DFT results

[r²SCAN+D3(BJ)] Al2CS (I-42d, No. 122), (110) face, slab thickness = 5.3 Å (remark: doubtful: it includes the strain energy of another functional's geometry): surface energy γ = 1.84 J/m²
[MACE-MPA-0 (machine-learned potential)] WMo2Cr (F-43m, No. 216), (110) face, slab thickness = 8.7 Å: surface energy γ = 2.85 J/m²
[r²SCAN+D3(BJ)-ATM] tetragonal Ba2YTaO6, (100) face, slab thickness = 5.9 Å: surface energy γ = 1.23 J/m²
[LDA] NiAgAl3 (R3m), (11-20) surface, 4.2 Å film (remark: doubtful: it includes the strain energy of another functional's geometry): surface energy γ = 1.40 J/m²